Calculated properties

* Al2O3/SiO2 on Si(001), Si atom (bonded to 4 O at 1.59 to 1.70 Å; 2.4 Å into the amorphous SiO2 from the Si/SiO2 interface at the channel's upper face) in a stack: HSE06 (remark: one small model of the interface) ground-state intrinsic atomic orbital (IAO) charge on the silicon atom 1.81 e
* a 3-atom Sn cluster on bare MgO(100), lowest form found, unreacted with the surface: rev-vdW-DF2 (remark: the same calculation in r2SCAN+rVV10 missed its lab check) island binding energy per atom with respect to well-separated adatoms (> 0 if bound) 1.07 eV, detachment energy of one atom to an isolated adatom 1.32 eV